DFT results

[RPBE//r²SCAN+rVV10] fluorinated α-Al₂O₃ (0001) surface with an F coverage of 10.2 nm⁻², ligand transfer F* + SiCl2(CH3)2 → Cl* + SiFCl(CH3)2, which hands Cl to a top Al atom (originally bonded to 2 O and 2 F), 1.37 nm² cell (remark: r2SCAN+rVV10 missed its lab check on barriers; a more strongly bound state lies off this path; the starting site has a lower form): overall energy barrier, desorption included (largest energy rise from any state to any later state) = 0.81 eV
[HSE06 ΔSCF on r²SCAN geometries] a-In₂O₃, O atom (neighbours In at 2.06 Å (which has 4 O), In at 2.09 Å (5 O), In at 2.10 Å (6 O); 2.94 Å from the defect) at an O vacancy with one H 2.6 Å away (charge -1; as H on metal; the missing O was bonded to 4 In; the metals nearest to the vacant site are In at 1.8 Å, In at 2.1 Å, In at 2.3 Å, In at 3.0 Å and In at 3.9 Å) (remark: not checked against measurements; a learned potential made the glass; it may ionize in a larger cell; metals trap two of the electrons, and in HSE06 such forms are almost never as stable as charge +1; without the cell's charged background, about 0.2 eV higher per unit of positive charge): O 1s core-level shift (CLS) from the mean O binding energy in the pristine film = -0.14 eV
[hybrid DFT (HSE06)] alpha-As₂Te₃ (C2/m), interstitial Ag: nearest-neighbour Ag–As distance, charge state +1 = 2.68 Å
[DFT (r2SCAN)] Li_i in amorphous NbN, relaxed from the largest voids, mean over sites (remark: a learned potential made the glass): Li Bader charge at the local minimum = 0.86 e, QTAIM atomic volume of Li at the equilibrium position = 2.8 Å³, magnetic moment of Li at rest (not at a saddle point) = 0 Bohr magnetons, first-neighbour distance of the Li atom at its local energy minimum = 1.97 Å
[rev-vdW-DF2] supported Pt5 cluster on the bare (101̄0) facet of ZnO in the wurtzite (B4) structure, lowest form found, unreacted with the surface (remark: the same calculation in r2SCAN+rVV10 missed its lab check; the intact adatom is only metastable): Eb/n relative to isolated adatoms (positive = attractive) = 1.34 eV
[hybrid DFT (HSE06)] diamond cubic Si (Fd3̄m), Pt–Sb complex (Pt_Si–Sb_Si), in its lowest form at each charge (remark: the spin is unsure): relaxation volume ΔV_rel of the -1 charge state, Fermi energy at the valence band edge = 10.3 Å³, relaxation volume at charge -1, Fermi level at the bottom of the conduction band = 13.1 Å³, lower bound over defect orientations of the formation energy change per unit tensile biaxial strain in the (001) plane, charge -1, Fermi level at VBM = -205 meV/%, biaxial strain coefficient of the defect formation energy ((001) plane, tensile positive), highest value over all orientations, charge state -1, Fermi energy at the valence-band edge = -16 meV/%, lowest slope of formation energy vs. tensile strain among defect orientations, uniaxial stress along [110], charge -1, Fermi level at the valence band maximum = -112 meV/%, max. dE_f/dε over orientations (uniaxial stress ∥ [110], tensile ε > 0, q = -1, EF = E_VBM) = 34 meV/%
[DFT (r2SCAN)] amorphous In-Ga oxide (In:Ga = 1:5), Ga atom (bonded to 4 O; 2.82 Å from the defect) at an O vacancy holding two H (charge +2; as one H on metal and a hydroxyl; the missing O was bonded to 3 Ga; nearest metals Ga at 1.9 Å, Ga at 2.2 Å, Ga at 2.3 Å, In at 3.5 Å and Ga at 3.7 Å) (remark: not checked against measurements; a learned potential made the glass; without the cell's charged background, about 0.2 eV higher per unit of positive charge; with the core hole its sign may differ): Ga 1s XPS binding energy shift (initial-state approximation) referenced to the mean of all Ga sites in the defect-free film = 0.82 eV, Ga 1s binding energy shift in the initial-state approximation, relative to the same atom without the defect = -0.03 eV
[DFT-PBEsol] low-cristobalite SiO₂(101) (single-silanol coverage: 4.9 nm⁻²), band of the bend of OH bonded to Si (mixed with the Si-O stretch of OH bonded to Si; motion of the slab's own bonds; the lower in wavenumber of 2 such; 2 modes per cell) at the reacting site after the step Hf-O-H* + HfCl4 → Hf-O-HfCl3* + HCl (earlier: HfCl4 binds at O-H and loses Cl as HCl, then H2O replaces the grafted group's Cl with OH, releasing HCl (three times)), 1.6 nm² cell (remark: not checked against measurements; the product may have lower forms; rough, from few k-points): in-plane IR intensity per cell (x + y) = 130 km/mol
[PBEsol ΔSCF on r²SCAN+rVV10 geometries] bare Cu(111), C atom (bonded to 2 H, N and C; one of 2 alike) of intact adsorbed SiH3(NEt2), coverage 1.14 per nm² (remark: not checked against measurements): core-level C 1s binding-energy shift (relative to C bonded to 2 H, N and C in gaseous SiH3(NEt2), after adding the adsorbate-free surface's work function) = -0.87 eV
[RPBE//rev-vdW-DF2] step Si₂H₆* + F* → SiH₃SiH₂* + HF* on Mo(321) with a preadsorbed F coverage of 10.8 nm⁻², 1.11 nm² cell (remark: an adsorbed state may be short-lived; the barrier may be far too high, as the path may not begin at the reactant's lowest pose): reverse barrier height, Eb,rev, from products at infinite separation on the surface = 1.70 eV
[DFT (r2SCAN)] a-In–Ga–Zn–O with cation ratio In:Ga:Zn = 4:1:1, In atom (bonded to 5 O; 2.84 Å from the defect) at an O vacancy (charge 0; the missing O was bonded to 4 In; nearest metals In at 1.8 Å, In at 2.1 Å, In at 2.2 Å, In at 2.8 Å and In at 3.5 Å) (remark: not checked against measurements; a learned potential made the glass; includes a lasting rearrangement of the glass; with the core hole its sign may differ): In 1s XPS binding energy shift (initial-state approximation) referenced to the mean of all In sites in the defect-free film = 0.05 eV, In 1s binding energy shift in the initial-state approximation, relative to the same atom without the defect = 0.26 eV
[LAK on r²SCAN+rVV10 geometries] I-doped 2H-MoSe₂ (P63/mmc, 6.25% of Se sites substituted, 2.0×10²¹ cm⁻³), bulk layered crystal, periodic array of neutral dopants, at the undoped r2SCAN+rVV10 lattice, no spin-orbit coupling (remark: not checked against measurements; its carriers are neither clearly free nor bound): ΔE_VBM (doped minus undoped, host cores aligned) = -0.033 eV, spectral weight retained by the valence band edge = 95 %, VBM weight on I = 0.4 %, valence band edge spin splitting (minority minus majority) = 0.091 eV
[RPBE//rev-vdW-DF2] transfer of one hydrogen atom from CH₃CH₂OH* to the surface, leaving CH₃CH₂O*, on Rh(111) initially covered with 1.9 Cp rings/nm², 1.57 nm² cell (remark: the reactant is unbound in this method, so this means little): barrier height from the adsorbed reactant to the transition state = 0.83 eV
[DFT (r2SCAN)] Mg and Hf co-doped wurtzite AlN (8.33% and 8.33% of cation sites, respectively), (0001) film at 0% biaxial strain, one quasi-random Al40Mg4Hf4N48 cell, uniform polarization reversal through the layered hexagonal structure (remark: not checked against measurements): activation barrier for ferroelectric switching = 329.3 meV per formula unit, energy difference between the reversed and initial states at fixed dopant positions = 4.4 meV per formula unit, spontaneous polarization Ps (half the switched charge along c) = 124.3 μC cm⁻²
[hybrid DFT (HSE06)] cubic O₃Y₂ (Ia3̄), Ca–N complex (Ca_Y–N_O), charge -1, spin 1/2, on the Y site with 6 O at a mean 2.28 Å, about C1 symmetry, nucleus: N with 3 Y at 2.27 to 2.34 Å and 1 Ca at 2.51 Å, part of the defect and with the most spin: smallest-magnitude principal value of the ¹⁴N hyperfine tensor = -23.6 MHz, ¹⁴N HFC principal value Aii (second largest in magnitude) = -24.5 MHz, ¹⁴N HFC tensor principal value of greatest magnitude = 84.5 MHz, core spin-polarisation contribution to the ¹⁴N Fermi contact term = -37.0 MHz
[RPBE//rev-vdW-DF2] reaction Cu(P(CH3)3)(Cp)* → Cu(cyclo[CCHCHCHCH])(P(CH3)3)* + H* on Al-terminated θ-CuAl2(001) precovered with 16.4 H per nm², 1.83 nm² cell (remark: the surface itself rearranges; the layer rearranges into a higher form than its reference, and a lower one may exist; may include a further rebuilding of the surface; the reactant is unbound in this method, so this means little): barrier height from the adsorbed reactant to the transition state = 1.54 eV